Calculated properties

formula & case & theory & remark & initial-state oxygen 1s core-electron binding energy minus its mean value in the film without defects [eV] & defect-induced initial-state shift in the O 1s binding energy of the same atom [eV] \\
\hline
am-InGaZnO4 & O atom (bonded to 1 In, 1 Ga and 2 Zn; 2.63 Å from the defect) at an O vacancy holding one H (charge -1; as H on metal; the missing O was bonded to 3 In and 1 Zn; nearest metals Zn at 1.5 Å, Zn at 1.7 Å, Zn at 1.8 Å, Zn at 2.4 Å and Zn at 3.2 Å) & r2SCAN & not checked against measurements; a learned potential made the glass; metals trap two of the electrons, and in HSE06 such forms are almost never as stable as charge +1; includes a lasting rearrangement of the glass; without the cell's charged background, about 0.2 eV higher per unit of positive charge; with the core hole its sign may differ & 0.37 & 0.16 \\